According to DFT (PBE), a neutral Te antisite on the Sb site (site 2 of 2) in GeSb$_2$SeTe$_3$ in R3m (28 atoms/cell) has a mean outward relaxation of the nearest neighbours around the defect of 0.024 angstrom and a maximum host-atom displacement Δr$_{max}$ of 0.078 angstrom.
According to vdW-DF-C09, YAl3P4 in Cm has an average volume per atom of 23.1 Å^3/atom.
At the DFT (PBEsol) level, HfPdNi2Ge2 in P4mm shows a DOS within ~0.4 eV of E$_F$ of 0.855 states/eV per atom.
At the DFT (r2SCAN) level, Fe substituting for Ga (site 2 of 2) in Ga3AlAs4 in P-42m (under -1.2% of biaxial strain in the (001) plane, 1 in 12) shows a substitution energy of 1.64 eV.
At the DFT (r2SCAN) level, Ba replacing La in KLaSiS$_4$ in P2$_1$/m (1-in-4 replacement) shows a unit-cell edge length a of 6.767 angstrom, a b of 6.425 angstrom, a c lattice constant of 8.856 angstrom, an average bond length at the dopant site (6 nearest neighbors) of 3.156 angstrom and a per-atom volume change ΔV/V$_0$ of 1.209 %.
At the DFT (PBEsol) level, the (0 1 0) facet of Au$_2$O$_3$ in Fdd2 (6.4 Å thick film) shows a surface energy σ of 1.31 J m⁻².
At the DFT (PBEsol) level, Mg replacing In (next to 1 As and 3 Sb) in In$_3$AsSb$_2$ in P3m1 (1-in-12 replacement) shows a unit-cell edge length a of 4.464 angstrom, a c lattice constant of 11.10 angstrom, an average bond length at the dopant site (4 nearest neighbors) of 2.712 angstrom and a per-atom volume change ΔV/V$_0$ of -0.742 %.
At the DFT (LDA) level, a freestanding sheet of 1T-TiSe$_2$ (5-layer slab) shows a DOS within ~0.2 eV of E$_F$ of 0.326 states/eV per atom.
According to DFT (PBEsol), the (001) surface of rock-salt PbTe in Fm-3m (9.6 Å film) has a CBM depth below vacuum of 3.79 eV. Experiment gives PbTe (Fm-3m) an electron affinity of 4.7 eV.
At the DFT (PBE) level, a neutral Si antisite on the Ge site in GeSiO$_4$ in P2$_1$/c (36-atom host supercell, chemical potentials taken from the elemental phases) shows a formation enthalpy of -2.91 eV.
At the PBE+D3(BJ) level, Si$_2$CGe in Pmn2$_1$ shows an average volume per atom of 15.5 Å^3/atom.
According to DFT (r2SCAN), the (1 1 0) facet of Ta$_2$TiC$_3$ in I4/mmm (8.8 Å thick film) has a DOS within ~0.2 eV of E$_F$ of 0.223 states/eV per atom.
At the DFT (r2SCAN) level, Cd replacing Pd (site 1 of 3) in ZrAl3-type MgPd$_3$ (16.7% Cd doping) shows a DOS within ~0.4 eV of E$_F$ of 0.293 states/eV per atom.
According to vdW-DF-C09, the (110) surface of rock-salt TaC in Fm-3m (11.0 Å film) (remark: doubtful: it includes the strain energy of another functional's geometry) has a surface energy σ of 3.93 J m⁻². When TaC (phase not stated) is measured, the mean surface energy is 1.29 J/m² (1373 K).
At the HSE06@PBE level, the (10$\bar{1}$0) facet of 2H-SiC (H-terminated 8.0 Å slab) shows a VBM depth below vacuum of 5.59 eV.
At the DFT (r2SCAN) level, the (110) surface of SiO2 in C2221 (13.2 Å film) shows a surface energy σ of 1.99 J m⁻². Experiment gives SiO2 (amorphous) a mean surface energy of 0.259 J/m² (296 K, surface in air, HF solution calorimetry).
At the HSE06@PBE level, the (1 0 0) facet of Ga$_4$AlP$_5$ in Imm2 (7.8 Å thick film) (remark: doubtful: the k-points may have missed a band edge, or a crossing of bands) shows a CBM depth below vacuum of 3.88 eV.
At the PET-MAD-S 1.6 (machine-learned potential) level, CaGa$_2$GeTe in P6$_3$mc shows a bulk modulus B$_0$ of 46 GPa.
According to PBE+D3(BJ), W$_3$MoSe$_4$Te$_4$ in Pmm2 has a unit-cell edge length a of 3.388 angstrom, a b of 13.36 angstrom and a c lattice constant of 5.854 angstrom.
According to MACE-MPA-0 (machine-learned potential), ScNbO$_4$ in Cmc2$_1$ has a formation energy per atom of -3.06 eV/atom.
According to optB88-vdW, the (1 0 0) facet of HfGeO$_4$ in Cmmm (6.6 Å thick film) (remark: doubtful: it includes the strain energy of another functional's geometry) has a surface energy σ of 0.89 J m⁻².
At the DFT (PBEsol) level, a neutral C antisite on the Si site in SiC$_3$ in R3m (in-plane biaxial strain of -0.75%, (0001) orientation (pseudocubic {111}), 28-atom simulation cell) shows a mean outward relaxation of the nearest neighbours around the defect of -0.197 angstrom and a maximum host-atom displacement Δr$_{max}$ of 0.203 angstrom.
At the DFT (PBEsol) level, the (11$\bar{2}$0) facet of HfZr in P$\bar{6}$m2 (6.3 Å thick film) shows a ⟨d$_{NN}$⟩ of 2.975 angstrom, a z$_{max}$ − z$_{min}$ of the slab's atomic positions of 4.463 angstrom and a min. internuclear distance of 2.972 angstrom.
According to PBE+D3(BJ), the (010) surface of Ca2SnO4 in Pbam (14.5 Å film) has a VBM depth below vacuum of 5.21 eV.